Computed values

## monoclinic HfO₂ in P2₁/c, monoclinic, Rh dopant on a Hf site, sublattice concentration 1/8
MS0 results
calculated E_LUMO − E_HOMO: 0.845 eV

## Ag₁₅In₄Bi in P4/mmm, tetragonal, neutral vacancy on the In sublattice (site 1 of 2), supercell size: 40 atoms
r2SCAN+SOC results
density of states within about 0.4 eV of the Fermi energy: 0.296 states/eV per atom

## Ti₂CrMoC₄ in P1̄, triclinic, neutral vacancy on the Ti sublattice, supercell size: 32 atoms
PBEsol results
M_tot per cell: 0.000 μ_B
maximum local spin moment: 0.000 μ_B

## Hf₃Rh₂NiGa₃ in P31m, trigonal
PBEsol results
density of states within about 0.4 eV of the Fermi energy: 0.501 states/eV per atom

## Ti₄O₅ in I4/m, tetragonal
SG4 results
density of states within about 0.4 eV of the Fermi energy: 0.490 states/eV per atom

## RhPCl₂ in P3m1, trigonal, atomically thin sheet, number of layers: 1
rVV10 results
remark: doubtful
ionization potential: 7.24 eV

## SrRhGa in P4/nmm, tetragonal
PBEsol results
density of states within about 0.2 eV of the Fermi energy: 0.317 states/eV per atom
Voigt–Reuss–Hill shear modulus: 28.58 GPa
Hill-averaged Young's modulus: 69.67 GPa
elastic stiffness c11: 108.1 GPa
elastic stiffness c12: 37.95 GPa
elastic stiffness c13: 22.01 GPa

## CaCu₂Zn₂ in I4/mmm, tetragonal, neutral Cu self-interstitial, 25-atom cell, chemical potentials of the pure elements
PBEsol results
formation energy E_f: 0.93 eV

## Cs₂Se in Fdd2, orthorhombic, (010) face, 14.4 Å thick layer
PBEsol+D3(BJ) results
E_vac − E_CBM: 0.94 eV

## ScIn₃GaN₅ in Imm2, orthorhombic, (100) face, 6.9 Å thick layer
r2SCAN+D3(BJ)-ATM results
remark: doubtful: the cells may differ in a second way, such as a distortion that only some of them made, so their differences needn't come from the stated change
calculated band-gap energy: 0.78 eV

## Pt₄Ni in I4/m, tetragonal, neutral vacancy on the Ni sublattice, supercell size: 30 atoms
PBEsol results
mean radial displacement of the defect's first coordination shell (positive outward): -0.021 angstrom
largest displacement magnitude among host-lattice atoms: 0.027 angstrom

## MgLaPd in P6̄2m, hexagonal, (101̄0) face, 13.2 Å thick layer
r2SCAN results
calculated band-gap energy: 0.00 eV

## tolovkite (IrSbS), Br dopant on a S site, sublattice concentration 1/8
DSH results
calculated E_LUMO − E_HOMO: 0.000 eV

## ZrPtSe2Te2 in P-3m1, neutral Se vacancy, 24-atom cell
HISS results
density of states within about 0.4 eV of the Fermi energy: 0.196 states/eV per atom

## Zr₅Ti₂N₇ in I4/mmm, tetragonal, Ta dopant on a Zr site (site 2 of 3), x_Ta = 4%
r2SCAN+SOC results
density of states within about 0.4 eV of the Fermi energy: 0.390 states/eV per atom

## NbMo₃N₄ in P3m1, trigonal
PBEsol results
elastic stiffness c33: 789.4 GPa
elastic stiffness c44: 243.8 GPa
isotropic Poisson ratio (VRH): 0.242